{"compound": "tetragonal OsCrTa₂", "space_group": "P4/mmm", "method": "OFR2", "density of states within about 0.2 eV of the Fermi energy [states/eV per atom]": 0.332, "average vF [10⁵ m/s]": 3.949}
{"compound": "orthorhombic IrB₂", "space_group": "Pmmn", "method": "TASK", "density of states within about 0.2 eV of the Fermi energy [states/eV per atom]": 0.253}
{"compound": "monoclinic BiLa₄As₂Te", "space_group": "P2/m", "method": "TM", "density of states within about 0.2 eV of the Fermi energy [states/eV per atom]": 0.328}
{"compound": "hexagonal Zn₃Pt₂Ce", "space_group": "P6/mmm", "method": "PBEsol", "remark": "doubtful", "density of states within about 0.2 eV of the Fermi energy [states/eV per atom]": 1.409, "largest local spin magnetic moment μ_spin [μB]": 0.466}